Simulation summary

## bare Ag(111), ordered monolayer of the carboxylic acid C12H24O3 (R-COOH → RCOO* + ½ H2, R = 11-hydroxyundecyl), 5.56 molecules per nm², 2 per cell
BEEF-vdW on rev-vdW-DF2 geometries results
remark: this kind of calculation missed its lab check; such changes were mostly too negative
change in work function after coating (Δφ): 0.66 eV

## bare monoclinic ZrO2(001), ordered monolayer of the alcohol C4H10O (R-OH → RO* + H*, R = butyl, H* on a surface anion), 2.48 molecules per nm², 2 per cell
rev-vdW-DF2 results
remark: this kind of calculation missed its lab check; such changes were mostly too negative; the surface may rebuild to a lower form
work function change upon coating (vacuum level shift, no band bending): -1.00 eV

## clean tantalum (110) surface, ordered monolayer of the phosphonic acid C11H25O3P (R-PO(OH)2 → RPO3H* + ½ H2, R = undecyl), 5.21 molecules/nm², 2 per cell
BEEF-vdW on rev-vdW-DF2 geometries results
remark: this kind of calculation missed its lab check; such changes were mostly too negative
change in work function after coating (Δφ): -2.72 eV

## bare rutile GeO₂(110), ordered monolayer of the phosphonic acid C6H7O3P (R-PO(OH)2 → RPO3H* + H*, R = phenyl, H* on a surface anion), 2.8 molecules/nm², 1 per cell
optB88-vdW on rev-vdW-DF2 geometries results
remark: this kind of calculation missed its lab check; sensitive to the slab's thickness; such changes were mostly too negative
work function change upon coating (vacuum level shift, no band bending): -2.57 eV

## bare NiAl(110), ordered monolayer of the carboxylic acid C13H23F3O2 (R-COOH → RCOO* + ½ H2, R = 12,12,12-trifluorododecyl), 2.89 molecules per nm², 1 per cell
optB88-vdW on rev-vdW-DF2 geometries results
remark: this kind of calculation missed its lab check; such changes were mostly too negative; noisy by about 0.05 eV
change in work function after coating (Δφ): -1.06 eV

## bare RuAl(110), ordered monolayer of the thiol C7H8S (R-SH → RS* + ½ H2, R = benzyl), 3.19 molecules per nm², 2 per cell
optB88-vdW on rev-vdW-DF2 geometries results
remark: this kind of calculation missed its lab check; r2SCAN+rVV10's magnetism here may be an artefact; such changes were mostly too negative; noisy by about 0.05 eV; a ring has leant over, and binds through its carbons
change in work function after coating (Δφ): -1.33 eV

## hydroxylated m-HfO₂(-111) (terminal OH: 2.3 per nm², bridging OH: 2.3 per nm²), ordered monolayer of the silanetriol C18H40O3Si (O-H* + R-Si(OH)3 → O-Si(OH)2R* + H2O, R = octadecyl), 2.29 molecules/nm², 1 per cell
r²SCAN+rVV10 on rev-vdW-DF2 geometries results
remark: this kind of calculation missed its lab check; such changes were mostly too negative; the silanes aren't cross-linked; protons moved, so the layer isn't quite the equation's product; includes a rearrangement of the surface
work function change upon coating (vacuum level shift, no band bending): -1.30 eV

## bare (10-10)-oriented GaN surface, ordered monolayer of the carboxylic acid C11H5F17O2 (R-COOH → RCOO* + H*, R = 1H,1H,2H,2H-perfluorodecyl, H* on a surface anion), 2.43 molecules/nm², 2 per cell
BEEF-vdW on rev-vdW-DF2 geometries results
remark: this kind of calculation missed its lab check; such changes were mostly too negative
work function change upon coating (vacuum level shift, no band bending): 0.02 eV